1. Ge5Si3 (P3m1, trigonal), As-on-Ge substitution (As_Ge) (site 4 of 5), on 1 of 45 sublattice sites: PBE unit cell dimension a 3.983 Å, c 13.06 Å, avg. dopant–NN distance (4 neighbors) 2.502 Å, ΔV_atom/V_atom 0.325 %